Simulation summary

compound & symmetry & method & L* & colour parameter a* & b* (CIELAB color) & CIELAB chroma \\
\hline
Al1 Hf4 N2 Sn1 & P$\bar{6}$m2, #187 & r2SCAN & 76 & 0.00 & -4 & 4 \\
P2 Te4 Zr5 & R$\bar{3}$m, #166 & r2SCAN+rVV10 & 74 & 0.00 & 1 & 1 \\
Ni1 P1 Se1 & P2$_1$3, #198 & r2SCAN & 74 & 0.00 & -5 & 5 \\
Fe2 Ge1 Zr1 & Fm$\bar{3}$m, #225 & r2SCAN & 71 & 5 & 0.00 & 5 \\
Co2 Fe1 Ni9 & P4/mmm, #123 & r2SCAN & 86 & 1 & 1 & 1 \\
Au1 La1 Pt1 & C2/m, #12 & r2SCAN & 72 & -1 & -2 & 2 \\
Y2Pd3GaGe4 & P-4m2 & r2SCAN & 76 & 2 & -1 & 3 \\
Zr2Pd3In & P-3m1 & r2SCAN & 70 & 4 & 3 & 5 \\
Sc11Ir4Al9 & Cmmm & r2SCAN & 77 & 1 & 0.00 & 1 \\
MgCu3P2 & C2/m & r2SCAN & 71 & 0.00 & -1 & 1 \\
ErPdSn & P-62m & r2SCAN & 75 & 5 & 6 & 8 \\
Ba1 Ga2 Pt2 & P4/nmm, #129 & r2SCAN & 82 & 1 & 14 & 14 \\
In2 N1 Sr6 & Fm$\bar{3}$m, #225 & r2SCAN & 70 & 5 & 3 & 5 \\
Rh4 Sb3 Sr2 & Cmce, #64 & r2SCAN & 76 & -3 & 10 & 10 \\
Sr3IrC4 & C2/m & r2SCAN & 64 & -1 & -1 & 1 \\
Fe1 Ge3 Pr1 & I4mm, #107 & r2SCAN & 79 & 0.00 & 1 & 1 \\
N1 Ta1 Zr1 & P4/nmm, #129 & r2SCAN & 78 & 0.00 & 14 & 14 \\
Sc1 Ti2 Zr3 & P$\bar{6}$2m, #189 & r2SCAN & 81 & 0.00 & -2 & 2 \\
Ga1 Mg14 Zr1 & Amm2, #38 & r2SCAN & 91 & 1 & 0.00 & 1 \\
Ga3 Pt1 Ru2 Sc3 & P$\bar{6}$2m, #189 & r2SCAN & 75 & -1 & -7 & 7 \\
Ba3Pd4Si4 & Immm & r2SCAN & 78 & -2 & 18 & 18 \\
Bi2 Mo1 Ti5 & I4/mmm, #139 & r2SCAN & 78 & -1 & 1 & 2 \\
Bi5 Y3 Zr1 & P6$_3$/mcm, #193 & r2SCAN+rVV10 & 80 & -1 & 4 & 4 \\
Ga12 Pd1 Y4 & Im$\bar{3}$m, #229 & r2SCAN & 83 & 0.00 & -2 & 2 \\
Ag2 Pd15 Y2 & R$\bar{3}$m, #166 & r2SCAN & 80 & 2 & 2 & 3 \\
Rh1 Sr3 & Cmcm, #63 & r2SCAN+rVV10 & 76 & 3 & 0.00 & 3 \\
Ni1 Pt2 Sn4 & R$\bar{3}$m, #166 & r2SCAN & 80 & -1 & -2 & 2 \\
Al2 Cu7 Zn2 & Imm2, #44 & r2SCAN & 83 & 3 & 8 & 8 \\
YPdCuZn & R3m & r2SCAN & 80 & 6 & 13 & 14 \\
Ag1 Ge1 Si2 Sr2 & Fmmm, #69 & r2SCAN & 71 & -2 & -4 & 4 \\
Bi1 Pd2 Y1 & Pmmn, #59 & r2SCAN & 76 & 4 & 10 & 11 \\
Ca3 Mg3 Zn2 & P$\bar{6}$2m, #189 & r2SCAN & 90 & 1 & 5 & 5 \\